DFT results

- COS (R3m), +1% biaxial strain in the (10-10) plane: r²SCAN+rVV10 computed band gap 5.0 eV
- MnPt2PdCo2 (#99): DFT-HSE06 computed band gap 0.0 eV